Task: estimate the r²SCAN+U result for BaLaCrO4 (I4mm).
Answer: avg. Bader vol. (Ba) 21.3 Å³, avg. Bader vol. (La) 18.7 Å³, avg. Bader vol. (Cr) 7.6 Å³ and avg. Bader vol. (O) 12.8 Å³

Task: estimate the r²SCAN result for Na5NiO2S (P4/mmm).
Answer: avg. Bader vol. (Na) 9.8 Å³, avg. Bader vol. (Ni) 33.9 Å³, avg. Bader vol. (O) 18.3 Å³ and avg. Bader vol. (S) 44.7 Å³

Task: estimate the r²SCAN result for Am(CN2)Cl (P2_1/m).
Answer: avg. Bader vol. (Am) 18.2 Å³, avg. Bader vol. (C) 5.4 Å³, avg. Bader vol. (N) 14.0 Å³ and avg. Bader vol. (Cl) 23.7 Å³

Task: estimate the r²SCAN+rVV10 result for C12H10B2N2O2 (P2_1/c).
Answer: avg. Bader vol. (C) 10.5 Å³, avg. Bader vol. (H) 5.9 Å³, avg. Bader vol. (B) 6.2 Å³, avg. Bader vol. (O) 16.5 Å³ and avg. Bader vol. (N) 16.4 Å³